Q: What does r2SCAN+rVV10 give for KLiSnS2 (space group C2/m)?
A: The shortest Li–S bond length is 2.36 Å, the shortest Sn–S bond length is 2.51 Å and the shortest K–S bond length is 3.13 Å.

Task: estimate the r²SCAN result for ordered VW<sub>0.5</sub>Mo<sub>2.5</sub> (space group I4/mmm, no. 139).
Answer: spectral position of the reflectivity minimum 390 nm and reflectance at the dip 53 %

Task: estimate the r²SCAN result for barium strontium copper oxide (BaSrCu<sub>2</sub>O<sub>4</sub>) (space group P4/mmm, no. 123).
Answer: V/N 14 Å3/atom

Task: estimate the r2SCAN+U+rVV10 shifted to the HSE06 gap result for MnIn2I8 (space group C2/m).
Answer: calculated onset energy in excess of the band gap E<sub>g</sub> 0.10 eV, energy at which direct absorption first reaches 10 per micrometre 3.53 eV, linear absorption coefficient (direct transitions, 589 nm) 0.00 per μm and maximum theoretical PV efficiency for a 0.5-micrometer-thick absorber (direct absorption only) 9.4 %

Task: estimate the r²SCAN result for intermetallic HfNi<sub>6</sub>Ga<sub>6</sub> (space group Immm, no. 71).
Answer: shortest Ni–Ga bond length 2.44 Å and shortest Hf–Ga bond length 2.74 Å

Q: What does r²SCAN give for Ti2MnPt3 (space group P4/mmm)?
A: The average atomic basin volume of titanium from Bader analysis is 9.7 Å^3, the average atomic basin volume of manganese from Bader analysis is 10.6 Å^3 and the average atomic basin volume of platinum from Bader analysis is 20.3 Å^3.

Task: estimate the r²SCAN result for CaMg5Sn6 (space group C2/m).
Answer: DOS(E<sub>F</sub>) (with SOC) 0.26 per eV per atom

Task: estimate the r²SCAN result for KAcC<sub>2</sub>N<sub>4</sub> (space group I422, no. 97).
Answer: ab-plane effective electron mass 0.74 m₀ and electron mass parallel to the c-axis 0.57 m₀

Q: What does r²SCAN give for antipolar orthorhombic hafnia?
A: The principal component of the electric field gradient at the hafnium site is 11.9 ×10²¹ V/m², the EFG asymmetry (Hf) is 0.18, the absolute value of the nuclear quadrupole coupling constant of hafnium is 970 MHz and the position of the highest-frequency peak in the hafnium NQR spectrum is 207 MHz.

Task: estimate the r²SCAN result for SnAl<sub>3</sub>RuNi<sub>4</sub>La<sub>6</sub> (space group P-6m2, no. 187).
Answer: L* 78, colour parameter a* 2, b* coordinate in CIELAB colour space -1 and CIELAB chroma 2

Task: estimate the r²SCAN result for niobium platinum nitride (Nb<sub>3</sub>Pt<sub>2</sub>N) (space group P4<sub>1</sub>32, no. 213).
Answer: Nb 4d projected DOS at the Fermi level (states/eV per Nb atom) 0.91, Pt 5d projected DOS at the Fermi level (states/eV per Pt atom) 0.47 and N 2p projected DOS at the Fermi level (states/eV per N atom) 0.099

Task: estimate the r²SCAN result for yttrium aluminum oxide (Y<sub>9</sub>Al<sub>3</sub>O<sub>2</sub>) (space group P-3m1, no. 164).
Answer: shear modulus 42.7 GPa, Young's modulus (Y) 107 GPa, Poisson ratio (ν) 0.25, density 4.67 g/cc, bulk modulus (K) 72.5 GPa and universal anisotropy 0.18

Q: What does r²SCAN give for intermetallic Fe<sub>6</sub>RhIr (space group P4/mmm, no. 123)?
A: The spectral position of the reflectivity minimum is 470 nm and the reflectance at the dip is 52 %.

Task: estimate the r2SCAN+rVV10 shifted to the HSE06 gap result for rubidium lead lanthanum bromide (RbPb<sub>2</sub>LaBr<sub>8</sub>) (space group P2/m, no. 10).
Answer: refractive index (589 nm, 34° from c) 1.98, RI at 589 nm (vibration direction 35° from a) 2.05 and n<sub>b</sub>(589 nm) 2.06

Q: What does r²SCAN give for Y<sub>2</sub>BaGeN<sub>4</sub> (space group Cmcm, no. 63)?
A: The electron effective mass m<sub>e</sub>* along the a direction is 0.22 m₀, the effective electron mass in the b direction is 0.55 m₀ and the electron mass parallel to the c-axis is 1.3 m₀.

Task: estimate the r2SCAN+U result for Cr<sub>2</sub>Te<sub>4</sub>O<sub>11</sub> (space group P2<sub>1</sub>/c, no. 14).
Answer: principal component of the electric field gradient at the chromium site -1.57 ×10²¹ V/m², EFG asymmetry (Cr) 0.35, absolute value of the nuclear quadrupole coupling constant of chromium 5.69 MHz and position of the highest-frequency peak in the chromium NQR spectrum 2.90 MHz

Task: estimate the r²SCAN result for potassium beryllium tin fluoride (K<sub>2</sub>Be<sub>2</sub>SnF<sub>8</sub>) (space group R-3m, no. 166).
Answer: principal component of the electric field gradient at the potassium site -1.97 ×10²¹ V/m², EFG asymmetry (K) 0.00, absolute value of the nuclear quadrupole coupling constant of potassium 2.87 MHz, position of the highest-frequency peak in the potassium NQR spectrum 1.43 MHz, principal component of the electric field gradient at the beryllium site -0.105 ×10²¹ V/m² and EFG asymmetry (Be) 0.00

Task: estimate the r²SCAN result for Sc3Ag2Au (space group P4/mmm).
Answer: ħω_p (intraband, unscreened) 5.22 eV, lowest unscreened intraband plasma energy over electric-field directions 4.83 eV, lowest plasmon frequency 11.18 eV, quasi-static Q<sub>LSPR</sub> (−ε<sub>1</sub>/ε<sub>2</sub>) at 633 nm 0.46, opaque-surface solar absorptance α<sub>sol</sub> 41 % and T<sub>lum</sub> (film thickness 10 nm) 56 %

Q: What does r²SCAN give for intermetallic Mg<sub>5</sub>PdIn<sub>4</sub> (space group P4/mmm, no. 123)?
A: The shear modulus is 17.5 GPa, the Young's modulus (Y) is 47.4 GPa, the Poisson ratio (ν) is 0.35, the density is 5.38 g/cc, the bulk modulus (K) is 53.2 GPa and the universal anisotropy is 0.93.

Task: estimate the r2SCAN+rVV10 result for rubidium indium actinium iodide (RbIn<sub>2</sub>AcI<sub>6</sub>) (space group R3, no. 146).
Answer: formation energy relative to the convex hull 96 meV/atom, cohesive energy per atom 3.08 eV/atom, density 4.42 g/cc and E<sub>form</sub> (SOC) -1.191 eV/atom

Task: estimate the r²SCAN result for intermetallic MgNi<sub>2</sub>Ga<sub>2</sub> (space group P-3m1, no. 164) (remark: metallic, and in good metals electrons carry most of the heat).
Answer: B/G ratio 2.13, speed of longitudinal sound waves 5.34 km/s, shear wave velocity 2.87 km/s, average speed of sound 3.20 km/s, T<sub>D</sub> 392 K and κ<sub>ph</sub>,min 1.0 W/mK

Task: estimate the r²SCAN result for intermetallic Nd<sub>3</sub>Cu<sub>4</sub>Sn<sub>4</sub> (space group Immm, no. 71).
Answer: V/N 22 Å3/atom

Q: What does r2SCAN+U give for manganese scandium tantalum oxide (Mn<sub>2</sub>ScTaO<sub>6</sub>) (space group P2<sub>1</sub>/c, no. 14)?
A: The elastic stiffness C44 is 79.0 GPa, the elastic stiffness C55 is 82.5 GPa, the elastic stiffness C66 is 93.4 GPa, the elastic stiffness C15 is 4.7 GPa, the elastic stiffness C25 is 4.6 GPa and the elastic stiffness C35 is -6.9 GPa.

Task: estimate the r²SCAN result for Sc6HfIn5 (space group Immm).
Answer: magnetic moment on the hafnium atom 0.48 Bohr magnetons